First-principles data

| compound | symmetry | system | theory | modal KE fraction (S neighbour, 2.14 Å from defect Be) | mode kinetic energy fraction on the top contributor of 3 nearby Ga atoms | normalized kinetic energy distribution (KED) weight of the Ga atom contributing 2nd most to the mode out of 3 nearby | mode kinetic energy fraction on the 3rd-largest contributor of 3 nearby Ga atoms |
|---|---|---|---|---|---|---|---|
| wurtzite GaN | P63mc | Be on Ga's site next to S on N's site, charge 0, Cs symmetry, local vibrational mode: the 3rd highest of 5, mostly of atoms other than the defect's Be, in a phonon gap | r2SCAN | 0.72 | 0.10 | 0.04 | 0.04 |